* In3Al4As4Sb3 in #160: HSE06 calculated minimum vertical band gap 0.367 eV
* Ir2Rh4Al3Ga3 in Pmmm: LDA (remark: doubtful: the average over energy may be far from the value at the Fermi level itself, and can even change the other way) DOS within ~0.4 eV of E_F 0.386 states/eV per atom